According to HSE06 hybrid DFT, a sheet of PbClI (P3m1) (3 layers) has a calculated energy gap of 3.4 eV.
At the r2SCAN meta-GGA level, the (101) surface plane of Al₄Mo (I4/m) (12.4 Å thick) shows a calculated energy gap of 0.0 eV.
According to HSE06 hybrid DFT, the (001) surface of NaReF6 (Fm-3m) (8.4 Å film) (remark: doubtful) has a calculated energy gap of 1.9 eV.
According to HSEsol, AlGaS₃ (Cmc2₁) has a calculated energy gap of 3.5 eV.
According to GGA-PBEsol, the (001) surface of BaCrO4 (Cmcm) (7.9 Å film) has a calculated energy gap of 2.7 eV. As measured, bulk BaCrO4 (Pnma) has a band gap of 2.63 eV.
At the HSE06 hybrid DFT level, the (100) surface plane of SnIrBaGe (P4/nmm) (4.2 Å thick) shows a calculated energy gap of 0.0 eV.
At the optB88-vdW level, BiYLa (P4/nmm) shows a calculated energy gap of 0.0 eV.
According to r2SCAN meta-GGA, the (110) surface of BeO (F-43m) (5.4 Å film) has a calculated energy gap of 6.3 eV. As measured, bulk BeO (wurtzite, P63mc) has a band gap of 10.59 eV.
At the HSE12s level, BiSnGa (Cm) shows a calculated energy gap of 0.0 eV.
At the r2SCAN meta-GGA level, Nb4Ir5 (I4/mmm) shows a calculated energy gap of 0.0 eV.
According to HSE06 hybrid DFT, the (112̄0) surface plane of ordered Ba₀.₅Ca₀.₅ZnSn (P3̄m1) (4.7 Å thick) (remark: doubtful) has a calculated energy gap of 0.3 eV.
At the GGA-PBEsol level, Al₂Ag₂Y (Fmmm) shows a calculated energy gap of 0.0 eV.